Computed values

Calculations on N-doped Pca2₁ Hf0.5Zr0.5O2 with N substituting on 3.12% of the anion sublattice and compensating O vacancies on 1.56% of O sites (clamped to the polar phase's (001) plane at -2% biaxial strain, in its own lowest orientation, one quasi-random Hf16Zr16O61N2 cell) with r2SCAN+rVV10 yield an effective coordination number (ECN) of N of 3.8 and an average bond length of N of 2.130 Å. Calculations on zinc blende GaN co-doped with 16.7% Ca and 16.7% Sn on the cation sites (stress-free, one quasi-random Ga32Ca8Sn8N48 cell) with r2SCAN+rVV10 yield an effective coordination number (ECN) of N of 3.6 and an average bond length of N of 1.997 Å. Calculations on zinc blende GaN co-doped with 12.5% Li and 25% Ti on the cation sites (stress-free, one quasi-random Ga30Ti12Li6N48 cell) with r2SCAN+rVV10 yield an effective coordination number (ECN) of N of 3.8 and an average bond length of N of 1.947 Å. Calculations on layered hexagonal (held flat) GaN with Zn on 16.7% of the cation sites and Sn on 16.7% of the cation sites (stress-free, one quasi-random Ga32Zn8Sn8N48 cell) with r2SCAN+rVV10 yield an effective coordination number (ECN) of N of 3.6 and an average bond length of N of 1.977 Å. Calculations on NaCl-type AlN with 12.5% Mg and 4.17% W substitution on the cation sublattice (stress-free, one quasi-random Al40Mg6W2N48 cell) with r2SCAN+rVV10 yield an effective coordination number (ECN) of N of 5.8 and an average bond length of N of 2.036 Å.